According to anisotropic Eliashberg theory in r2SCAN, CaPd₅ (space group P6/mmm, No. 191) has an anisotropic Eliashberg Tc (r2SCAN, with any spin-orbit correction) of 0.5 K.
At the anisotropic Eliashberg theory in r2SCAN level, AlB (space group R3m) shows an anisotropic Eliashberg Tc (r2SCAN, with any spin-orbit correction) of 2.4 K.
At the anisotropic Eliashberg theory in r2SCAN level, Zr₃GeN (space group Cmcm, No. 63) shows an anisotropic Eliashberg Tc (r2SCAN, with any spin-orbit correction) of 0.2 K.
According to anisotropic Eliashberg theory in r2SCAN, Y₄ZrRh₅ (space group P4/mmm, No. 123) has an anisotropic Eliashberg Tc (r2SCAN, with any spin-orbit correction) of 0.0 K.